Calculated properties

cubic NaTl₂AlF₆ (No. 225) by r2SCAN => calculated largest energy gap near the Fermi level 4.906 eV, calculated gap between the highest occupied and lowest unoccupied levels 4.906 eV
orthorhombic copper zinc germanium sulfide, Co-on-Cu substitution (Co_Cu), doped with 12.5% cobalt by HISS => calculated largest energy gap near the Fermi level 1.956 eV, calculated gap between the highest occupied and lowest unoccupied levels 1.956 eV, total spin moment per cell 2 Bohr magnetons, largest single-site spin moment (m_max) 1.863 Bohr magnetons [experiment: undoped Cu2ZnGeS4 (wurtz-stannite, Pmn21): band gap 2.25 eV (direct)]
monoclinic MgCdZn₂O₄ (No. 10), Ag-on-Cd substitution (Ag_Cd), sublattice concentration 1/4 by HSE06 (remark: doubtful) => calculated largest energy gap near the Fermi level 0.940 eV, total spin moment per cell 1 Bohr magnetons, largest single-site spin moment (m_max) 0.339 Bohr magnetons
tetragonal Ba₅Au₂O₈ (No. 139), neutral O vacancy (V_O), periodic cell with 30 atoms by LDA => calculated largest energy gap near the Fermi level 1.313 eV, calculated gap between the highest occupied and lowest unoccupied levels 1.313 eV
Ba3La4O9 (R3), Sc substituting for La (site 4 of 4), 1 in 8 by DSH => calculated largest energy gap near the Fermi level 5.737 eV, calculated gap between the highest occupied and lowest unoccupied levels 5.737 eV
orthorhombic RaSrCdSb₂ (No. 36) by DD-r2SCANH+SOC => calculated largest energy gap near the Fermi level 0.994 eV, calculated gap between the highest occupied and lowest unoccupied levels 0.994 eV
ZrTi₂Sn₂Se₁₀, Pb-on-Sn substitution (Pb_Sn) in a sheet, sublattice concentration 1/6 by HSE03 => calculated largest energy gap near the Fermi level 0.552 eV, calculated gap between the highest occupied and lowest unoccupied levels 0.552 eV
trigonal Cd₄Zn₂Se₅Te (No. 156), P-on-Se substitution (P_Se) (site 2 of 5), sublattice concentration 1/15 by r2SCAN+rVV10 => calculated largest energy gap near the Fermi level 0.691 eV, calculated gap between the highest occupied and lowest unoccupied levels 0.000 eV